{"formula": "first transition state in the aqueous cleavage of the Sn-O bond of Sn(CH3)2(OH)-OSn(OH)2CH3 (a cluster model of a tin-oxo resist) by HCl", "case": "3 further explicit waters, etchant at 1 mol/L, its parts already together, a path on which the metal first binds the new group; at this point: Sn-Cl forms", "xc": "B3LYP-D4/C-PCM", "remark": "the vibrations don't confirm a saddle", "interatomic distance r(Sn-O) for the bond to the departing group [Å]": 2.109, "imag. freq. (abs. value) [cm⁻¹]": 26, "forming Sn–Cl bond distance [Å]": 3.587, "entering group–reaction centre–leaving group angle [deg]": 57}